Simulation summary

AuCu3-type YSn3 (Pm-3m), under uniaxial strain of -3.6% in the [111] direction | GGA-PBE | lowest zone-center optical phonon frequency (negative if imaginary) 71.99 cm-1